Within ωB97M-V/SMD//B3LYP-D4 with no outer waters, Au(C$_{2}$H$_{4}$NO$_{2}$)$_{2}$⁺ (aq) (square planar, singlet, ligand bound by 2 amine N and 2 carboxyl O; ligand, in any protonation state: glycinate) is found to have an Au IAO atomic charge of 1.43 e, a mean intrinsic atomic orbital charge per glycinate ligand of -0.22 e and a maximum hydrogen IAO charge of 0.380 e.
[Au(SO$_{4}$)(OH)(H$_{2}$O)$_{2}$]⁰(aq) (square planar, singlet, ligand bound by 1 sulfuryl O; ligand, in any protonation state: sulfate) was studied in ωB97M-V/SMD//B3LYP-D4 with no outer waters, where its Au IAO atomic charge equals 1.50 e, its IAO-derived net charge of bound SO$_{4}$ equals -1.43 e, its ⟨q$_{IAO}$⟩ of the H₂O ligands equals 0.19 e, its OH ligand charge (IAO) equals -0.46 e and its maximum hydrogen IAO charge equals 0.466 e.